Calculated properties

With r2SCAN on HSE06 geometries, we obtain for the lithium–zinc complex ($\mathrm{Li_{Al}}$–$\mathrm{Zn_{Al}}$) in AlN (charge -1, spin 1, about Cs symmetry, nucleus: N with 3 Al at 1.90 to 1.91 Å and 1 Li at 2.23 Å, with the most spin) a ¹⁴N nuclear quadrupole coupling constant of 5.21 MHz and a N↑ − N↓ in the atom's Voronoi cell of 0.709 electrons.

With r2SCAN on HSE06 geometries, we obtain for the carbon–silicon complex ($\mathrm{C_{N}}$–$\mathrm{Si_{B}}$) in BN (space group F-43m) (charge +1, spin 1/2, about C3v symmetry, nucleus: N with 3 B at 1.57 Å and 1 Si at 1.69 Å, 2.81 Å from the atom with the most spin, mean of 3 alike) (remark: probably depends on the cell's size) a ¹⁴N nuclear quadrupole coupling constant of -0.84 MHz and a N↑ − N↓ in the atom's Voronoi cell of 0.021 electrons.